DFT results

| Compound | Symmetry | Functional | Extinction coefficient at 193 nm |
|---|---|---|---|
| Ag2CdSiS2Se2 | C2, no. 5 | PBEsol | 1.822 |